{"formula": "Ta₄NbC₅", "sg": "R-3m", "xc": "DFT (r2SCAN)", "formation energy from the elements [eV/atom]": -0.65}
{"formula": "realgar (As4S4)", "sg": "P21/c", "xc": "r2SCAN+rVV10", "formation energy from the elements [eV/atom]": -0.14, "experiment": "formation enthalpy -34.5 kJ/mol for AsS, or -0.179 eV/atom (realgar (α), 298 K)"}
{"formula": "La₂Au₅Ge₃", "sg": "Ibam", "xc": "DFT (r2SCAN)", "formation energy from the elements [eV/atom]": -0.64}
{"formula": "KNa₃GeNb₂TeO₁₂", "sg": "C2/m", "xc": "DFT (r2SCAN)", "formation energy from the elements [eV/atom]": -2.12}
{"formula": "LiV6O7", "sg": "R-3m", "xc": "DFT (r2SCAN)", "formation energy from the elements [eV/atom]": -2.29}
{"formula": "BaSnGe₃O₉", "sg": "P-6c2", "xc": "DFT (r2SCAN)", "formation energy from the elements [eV/atom]": -2.07}
{"formula": "Heusler ScCu₂In", "xc": "DFT (r2SCAN)", "formation energy from the elements [eV/atom]": -0.36}
{"formula": "NaLa₃GeSe₃", "sg": "I4₁32", "xc": "DFT (r2SCAN)", "formation energy from the elements [eV/atom]": -1.86}